When the (11-20) surface of WC-type NbN [P-6m2] (11.8 Å film) is calculated with DFT-LDA (remark: doubtful: it includes the strain energy of another functional's geometry), the surface energy γ is 3.48 J/m².
We ran DFT-LDA on HfSnS2Se2 [P2/m] (remark: doubtful: it includes the strain energy of another functional's geometry) and found that its E_f is -0.88 eV per atom.
When PbSnS2 [Amm2] is calculated with rVV10, the cell volume per atom is 26.1 Å3/atom.
We ran PET-OMAD-S (machine-learned potential) on a (10-10)-oriented surface of wurtzite InN (12.3 Å slab) and found that its surface energy γ is 1.33 J/m².
When ordered In0.5Ga0.5Se0.5Te0.5 [Cm] is calculated with r2SCAN+D3(BJ), the harmonic average of the effective mass of holes over crystal directions is 0.257 m0.
When InYGe2O7 [C2] is calculated with DFT-LDA, the harmonic average of the effective mass of holes over crystal directions is 1.238 m0.
When a (110)-oriented surface of SiO2 [C222_1] (4.4 Å slab) is calculated with SCAN, the valence band maximum below the vacuum level is 8.78 eV. As measured, SiO2 (amorphous) has an ionisation energy of 9.4 eV.
When Sn5CdO6 [Pm] is calculated with r2SCAN+rVV10, the density of states within about 0.4 eV of the Fermi energy is 0.082 states/eV per atom.
When the (010) surface of HfWO4 [Cmmm] (3.5 Å film) is calculated with DFT (PBEsol), the density of states within about 0.2 eV of the Fermi energy is 0.471 states/eV per atom.
We ran r2SCAN+rVV10 on the (11-20) surface of InGaSb2 [P3m1] (8.9 Å film) and found that its electron affinity χ is 3.86 eV.
When a (100)-oriented slab of ordered Zr0.5Ti0.5Si (thickness t ≈ 8 Å (ordered-cell indices)) is calculated with DFT (PBE), the density of states within about 0.2 eV of the Fermi energy is 0.598 states/eV per atom.
We ran PBE+D3(BJ) on FeRuCTe [Pmn2_1] and found that its a-axis length is 2.938 Å, its lattice constant b is 8.085 Å, its c lattice constant is 5.246 Å, its density ρ is 7.902 g cm⁻³, its mean nearest-neighbor separation is 2.174 Å and its mean interlayer d-spacing is 8.085 Å.
We ran RPBE on the (0001) surface of hexagonal diamond Sn [P63/mmc] (7.7 Å film, hydrogen-capped) and found that its valence band maximum below the vacuum level is 4.57 eV.
We ran DFT (PBE) on Sb substituting for C in CSi3 [R3m] (1 in 7) (remark: doubtful: it includes the strain energy of another functional's geometry) and found that its substitutional energy is 0.08 eV.
We ran DFT (PBEsol) on B substituting for C in Si9C [R3m] (1 in 4) and found that its a-axis length is 3.691 Å, its c lattice constant is 46.06 Å, its avg. dopant–NN distance is 2.000 Å and its ΔV/V (per-atom volumes) is 0.278 %.
We ran rev-vdW-DF2 on a 2D sheet of ordered GeS0.5Se0.5 [P2_1/m] (2L) and found that its harmonic average of the effective mass of holes over crystal directions is 0.312 m0.